First-principles data

Within DFT-LDA, a nanosheet of GaInSe3 (+2% uniaxial strain in its plane, at right angles to a shortest lattice vector) (remark: doubtful) is found to have an E_vac − E_CBM of 6.2 eV.
A nanosheet of ScTeCl (+2% biaxial strain in its plane) was studied in DFT (PBEsol) (remark: doubtful), where its E_vac − E_CBM equals 3.8 eV.
A nanosheet of InS (+4.5% uniaxial strain along a shortest lattice vector) was studied in DFT (PBE), where its E_vac − E_CBM equals 4.9 eV.
A nanosheet of GeBiSbTe4 was studied in HSE06@PBE (remark: doubtful), where its E_vac − E_CBM equals 4.0 eV.
Within DFT (PBEsol), a nanosheet of GaInSe2 (+3% biaxial strain in its plane) is found to have an E_vac − E_CBM of 4.6 eV.
Within DFT (PBE), a sheet of SnSb2Te4 is found to have an E_vac − E_CBM of 4.3 eV.
Within DFT (PBE), a nanosheet of SnS is found to have an E_vac − E_CBM of 3.1 eV.
A nanosheet of GaCrS2I2 was studied in HSE06 hybrid DFT, where its E_vac − E_CBM equals 4.7 eV.
A sheet of GeS (+0.5% biaxial strain in its plane) was studied in DFT (PBE) (remark: doubtful: it relaxed to a cell whose proportions differ from the given one's by over 8%), where its E_vac − E_CBM equals 3.3 eV.
A nanosheet of LiBr (+3.2% biaxial strain in its plane) was studied in LAK, where its E_vac − E_CBM equals 1.7 eV.
Within DFT (PBEsol), a nanosheet of SnHf3S8 (on the lattice of SnPt3S8) is found to have an E_vac − E_CBM of 6.3 eV.
Within revPBE, a nanosheet of PtO2 is found to have an E_vac − E_CBM of 5.4 eV.